DFT results

| compound | space group | case | theory | remark | result | measured |
|---|---|---|---|---|---|---|
| layered hexagonal (held flat) AlN with La on 16.7% of the cation sites | - | clamped to the wurtzite phase's (0001) plane at -2% biaxial strain, one quasi-random Al40La8N48 cell | HSE06 on r2SCAN+rVV10 geometries | this method missed its lab check | computed band gap E_g (counting any defect levels) 2.59 eV | - |
| P42/nmc Hf0.5Zr0.5O2 containing 3.12 cation% Y, 3.12 cation% Sc and compensating vacancies on 1.56% of O sites | - | stress-free, one quasi-random Hf15Zr15YScO63 cell | HSE06 on r2SCAN+rVV10 geometries | not checked against measurements | computed band gap E_g (counting any defect levels) 5.70 eV | - |
| B1 beryllium oxide | - | - | HSE06 on r2SCAN+rVV10 geometries | the rock-salt cell is probably only metastable; the structure is a saddle, not a minimum | computed band gap E_g 10.31 eV | BeO (P63mc): band gap = 10.6 eV |
| α-In2Se3 monolayer | - | at +1% biaxial strain, relaxed from a polar start, fourfold metal below and sixfold above | HSE06 on r2SCAN+rVV10 geometries | not checked against measurements | computed band gap E_g 1.52 eV | - |
| orthorhombic molybdenum(II) bromide | No. 64 | - | r2SCAN+rVV10//rev-vdW-DF2 | on a k-mesh that can miss the band edges | computed band gap E_g 2.46 eV | - |
| antipolar orthorhombic (Pbca) Hf0.5Zr0.5O2 doped with 12.5 cat.% Sn | - | stress-free, one quasi-random Hf14Zr14Sn4O64 cell | LDA | not checked against measurements | computed band gap E_g (counting any defect levels) 3.73 eV | - |
| wurtzite GaN with 16.7% Ca and 16.7% Ti on the cation sublattice | - | stress-free, one quasi-random Ga32Ca8Ti8N48 cell, lowest unconstrained path found for polarization reversal in 48 formula units | HSE06 on r2SCAN+rVV10 geometries | - | computed band gap E_g (at the transition state) 2.44 eV | - |
| wurtzite GaN with 8.33% Lu on the cation sublattice | - | (0001) film at +1% biaxial strain, one quasi-random Ga44Lu4N48 cell | HSE06 on r2SCAN+rVV10 geometries | this method missed its lab check | computed band gap E_g (counting any defect levels) 3.11 eV | - |
| Pbcn-phase HfO2 with Y and Ta substituting 3.12% and 3.12% of the cations, respectively | - | stress-free, one quasi-random Hf30YTaO64 cell | LDA | not checked against measurements | computed band gap E_g (counting any defect levels) 4.33 eV | - |
| antipolar orthorhombic (Pbca) ZrO2 with Ti on 6.25% of the cation sites | - | clamped to the polar phase's (111) plane at +2% biaxial strain, in its own lowest orientation, one quasi-random Zr30Ti2O64 cell | HSE06 on r2SCAN+rVV10 geometries | not checked against measurements | computed band gap E_g (counting any defect levels) 4.51 eV | - |
| wurtzite GaN with 8.33% Lu on the cation sublattice | - | stress-free, one quasi-random Ga44Lu4N48 cell | HSE06 on r2SCAN+rVV10 geometries | this method missed its lab check | computed band gap E_g (counting any defect levels) 3.27 eV | - |
| rutile TiO2 | - | (101) film at +1% biaxial strain, space group P1 | DD-PBE0 on r2SCAN+rVV10 geometries | not checked against measurements; its symmetry isn't settled | computed band gap E_g 3.03 eV | - |